Simulation summary

[r2SCAN meta-GGA] Cd6SSe4Te [P3m1]: enthalpy of formation = -0.72 eV atom⁻¹
[HSE06 hybrid DFT] NaPPtS4 [I4/mcm]: bulk modulus B0 = 22 GPa
[MACE-MPA-0 (machine-learned potential)] As2Bi4Se3Te [Cm]: lowest ω_opt(Γ) (< 0 if imaginary) = 31.76 1/cm
[HSE06 hybrid DFT] Bi6Ca3HfZr2 [C2/m]: average DOS within approximately ±0.4 eV of the Fermi level = 0.200 states/eV per atom, mixing energy relative to CaZrBi2 and CaHfBi2 in the R-3m structure = 0.109 meV per atom
[r2SCAN meta-GGA] CN2Nb2V [Amm2]: enthalpy of formation = -0.94 eV atom⁻¹
[HSE06 hybrid DFT] O3SrTi [R-3]: theoretical E_gap = 5.41 eV; vs measured: O3SrTi (perovskite, Pm-3m): band gap = 3.1 eV (indirect)
[r2SCAN meta-GGA] Al3GaO8Zn2 [R-3m], +1.2% (0001) biaxial strain (remark: without LO-TO splitting): highest Γ-point phonon frequency = 745 1/cm
[r2SCAN meta-GGA] PtRu3 [Pm-3m]: bulk modulus B0 = 324 GPa
[HSE12s] wurtzite MgTe [P6_3mc], -1.5% (0001) biaxial strain (remark: without LO-TO splitting): highest Γ-point phonon frequency = 274 1/cm
[SG4] CdMgTe2 [P-4m2], +2.4% (001) biaxial strain: strain-induced change in total energy = 3.937 meV per atom, avg. in-plane stress (+ = tension) = 0.784 GPa
[PET-OMat-S (machine-learned potential)] AlGaN4Sc2 [I-4]: V/N = 12.8 Å3/atom
[PET-OMat-S (machine-learned potential)] AlGa2N3 [P6_3mc]: V/N = 11.4 Å3/atom